Computed values

formula & symmetry & case & functional & remark & result \\
\hline
BaBeO2(010) surface & Cmce & atoms: as cut & r2SCAN+rVV10 & - & VBM depth below vacuum (semi-local functional) 4.59 eV; E_vac − E_CBM (semilocal DFT) 0.01 eV \\
Mg4Pd5Sb4 & P-4m2 & - & r2SCAN+rVV10 & - & bulk modulus B 99 GPa \\
Ba2Sr2ZnTiSb2O12(11-26) surface & R-3 & against: water & r2SCAN+rVV10 & about 1.1 eV less on a face of like energy & VBM depth below vacuum (semi-local functional) 6.20 eV; E_vac − E_CBM (semilocal DFT) 3.23 eV \\
PbBi5O7(NO3)4F(001) surface & P1 & - & HSE06, as a correction to r2SCAN+rVV10 & - & HSE06 ionization potential 8.87 eV; EA (HSE06, most stable surface) 6.38 eV \\
Sr11Ta3O18 & P-3 & - & r2SCAN & - & calculated band-gap energy 0.52 eV \\
Pt2In3(10-10) surface & P-3m1 & - & r2SCAN & - & E_surf 1.02 J m-2 \\
CuInF6 & R-3 & - & HSE06+D3 & - & maximum local magnetic moment 1.33 μB; μ0M 0.00 T; energetic preference for ferromagnetism over the lowest-lying alternative ordering -3 meV per magnetic atom \\
Mn2FeGaAl2 & Pmmm & - & r2SCAN & - & theoretical density 5.90 g/cm3; E_hull (compound itself excluded from the hull) 2 meV/atom; cohesive energy 3.79 eV/atom; D(EF) 0.28 per eV per atom \\
PtSi2 & Pnnm & - & r2SCAN & - & bulk modulus B 161 GPa \\
Zr3SeS(001) surface & P4/nmm & - & r2SCAN+D4 & - & E_surf 0.18 J m-2 \\
Ag2Hg4Cd2In2TeS9 & C2 & neutral silver vacancy (VAg) & r2SCAN+rVV10 & - & M_tot(with vacancy) − M_tot(pristine) 0.00 μB \\
Hf12O23(010) surface & Cm & - & r2SCAN & - & E_surf 1.18 J m-2 \\
Ni8SnP24 & Pm-3 & - & r2SCAN & - & bulk modulus B 125 GPa \\
Hg3In2Te2O12 & Pn-3 & - & r2SCAN+rVV10 & - & elastic shear modulus 59 GPa; elastic modulus (E) 158 GPa \\
K3Sr2Ca2Bi3F20 & I41/amd & - & r2SCAN & - & bulk modulus B 72 GPa \\
Ga15TiSn7IrO40 & P1 & - & r2SCANh & - & V/N 11.9 Å^3/atom \\